## Zr₁₂AgZn₃ [P4/mmm, No. 123]
r2SCAN results
optical absorption per unit volume of a small spherical particle in water between 400 and 700 nm: 16 μm²/μm³
optical absorption per unit volume of a small spherical particle in water between 700 and 1350 nm: 3.8 μm²/μm³

## La₂PdPt₃Sn₂ [P3m1, No. 156]
r2SCAN results
optical absorption per unit volume of a small spherical particle in water between 400 and 700 nm: 20 μm²/μm³
optical absorption per unit volume of a small spherical particle in water between 700 and 1350 nm: 8.6 μm²/μm³

## Hf₅AuSb₃ [P6₃/mcm, No. 193]
r2SCAN results
optical absorption per unit volume of a small spherical particle in water between 400 and 700 nm: 15 μm²/μm³
optical absorption per unit volume of a small spherical particle in water between 700 and 1350 nm: 4.9 μm²/μm³

## PrNiSb₂ [P4/nmm, No. 129]
r2SCAN results
optical absorption per unit volume of a small spherical particle in water between 400 and 700 nm: 18 μm²/μm³
optical absorption per unit volume of a small spherical particle in water between 700 and 1350 nm: 6.1 μm²/μm³

## Sc₂PdCuGa₄ [Amm2, No. 38]
r2SCAN results
optical absorption per unit volume of a small spherical particle in water between 400 and 700 nm: 14 μm²/μm³
optical absorption per unit volume of a small spherical particle in water between 700 and 1350 nm: 4.4 μm²/μm³

## Y3In2Al2 [C2/m]
r2SCAN results
optical absorption per unit volume of a small spherical particle in water between 400 and 700 nm: 18 μm²/μm³
optical absorption per unit volume of a small spherical particle in water between 700 and 1350 nm: 6.6 μm²/μm³

## Y₃Zn₈Ga₃ [Immm, No. 71]
r2SCAN results
optical absorption per unit volume of a small spherical particle in water between 400 and 700 nm: 16 μm²/μm³
optical absorption per unit volume of a small spherical particle in water between 700 and 1350 nm: 4.1 μm²/μm³

## CaYPd₂Si₄ [Amm2, No. 38]
r2SCAN results
optical absorption per unit volume of a small spherical particle in water between 400 and 700 nm: 19 μm²/μm³
optical absorption per unit volume of a small spherical particle in water between 700 and 1350 nm: 8.6 μm²/μm³

## YAu₂Al₃ [P6/mmm, No. 191]
r2SCAN results
optical absorption per unit volume of a small spherical particle in water between 400 and 700 nm: 15 μm²/μm³
optical absorption per unit volume of a small spherical particle in water between 700 and 1350 nm: 4.6 μm²/μm³

## Ca2Au3Sn [Fmmm]
r2SCAN results
optical absorption per unit volume of a small spherical particle in water between 400 and 700 nm: 28 μm²/μm³
optical absorption per unit volume of a small spherical particle in water between 700 and 1350 nm: 6.1 μm²/μm³

## BaCaNi [P2₁/m, No. 11]
r2SCAN+rVV10 results
optical absorption per unit volume of a small spherical particle in water between 400 and 700 nm: 29 μm²/μm³
optical absorption per unit volume of a small spherical particle in water between 700 and 1350 nm: 8.1 μm²/μm³

## Ca₆Ag₅Si [Cmmm, No. 65]
r2SCAN results
optical absorption per unit volume of a small spherical particle in water between 400 and 700 nm: 42 μm²/μm³
optical absorption per unit volume of a small spherical particle in water between 700 and 1350 nm: 5.1 μm²/μm³

## MgZnSn₂ [P4/mmm, No. 123]
r2SCAN results
optical absorption per unit volume of a small spherical particle in water between 400 and 700 nm: 6.4 μm²/μm³
optical absorption per unit volume of a small spherical particle in water between 700 and 1350 nm: 1.6 μm²/μm³

## NiAgZn₂ [P4/mmm, No. 123]
r2SCAN results
optical absorption per unit volume of a small spherical particle in water between 400 and 700 nm: 23 μm²/μm³
optical absorption per unit volume of a small spherical particle in water between 700 and 1350 nm: 4.1 μm²/μm³

## Y₃Ru₂Ge₄ [C2/m, No. 12]
r2SCAN results
optical absorption per unit volume of a small spherical particle in water between 400 and 700 nm: 15 μm²/μm³
optical absorption per unit volume of a small spherical particle in water between 700 and 1350 nm: 6.4 μm²/μm³

## La₂MoC₂ [Pnma, No. 62]
r2SCAN results
optical absorption per unit volume of a small spherical particle in water between 400 and 700 nm: 18 μm²/μm³
optical absorption per unit volume of a small spherical particle in water between 700 and 1350 nm: 6.1 μm²/μm³

## YAg8Ga4 [I4/mmm]
r2SCAN results
optical absorption per unit volume of a small spherical particle in water between 400 and 700 nm: 17 μm²/μm³
optical absorption per unit volume of a small spherical particle in water between 700 and 1350 nm: 3.6 μm²/μm³

## Ca₂Pd₂Ga₃ [C2/m, No. 12]
r2SCAN results
optical absorption per unit volume of a small spherical particle in water between 400 and 700 nm: 23 μm²/μm³
optical absorption per unit volume of a small spherical particle in water between 700 and 1350 nm: 6.5 μm²/μm³

## Zr₃C₂S [P6₃/mmc, No. 194]
r2SCAN results
optical absorption per unit volume of a small spherical particle in water between 400 and 700 nm: 19 μm²/μm³
optical absorption per unit volume of a small spherical particle in water between 700 and 1350 nm: 6.7 μm²/μm³

## YRh₅P₂ [Immm, No. 71]
r2SCAN results
optical absorption per unit volume of a small spherical particle in water between 400 and 700 nm: 14 μm²/μm³
optical absorption per unit volume of a small spherical particle in water between 700 and 1350 nm: 4.0 μm²/μm³

## Sr3Mn2O5Cl2 [I4/mmm]
r2SCAN+U results
optical absorption per unit volume of a small spherical particle in water between 400 and 700 nm: 12 μm²/μm³
optical absorption per unit volume of a small spherical particle in water between 700 and 1350 nm: 13 μm²/μm³

## Ir6ZnGa5 [Immm]
r2SCAN results
optical absorption per unit volume of a small spherical particle in water between 400 and 700 nm: 14 μm²/μm³
optical absorption per unit volume of a small spherical particle in water between 700 and 1350 nm: 6.1 μm²/μm³

## BaPd₂As₂ [P4/nmm, No. 129]
r2SCAN results
optical absorption per unit volume of a small spherical particle in water between 400 and 700 nm: 29 μm²/μm³
optical absorption per unit volume of a small spherical particle in water between 700 and 1350 nm: 6.6 μm²/μm³

## La4YAu5 [P4/mmm]
r2SCAN results
optical absorption per unit volume of a small spherical particle in water between 400 and 700 nm: 33 μm²/μm³
optical absorption per unit volume of a small spherical particle in water between 700 and 1350 nm: 6.9 μm²/μm³